Calculated properties

## SrSnF6 in P312, +3.6% [11-20]/[1-100] shear strain
r2SCAN+D3(BJ)-ATM results
remark: without LO-TO splitting
top optical phonon: 592 cm-1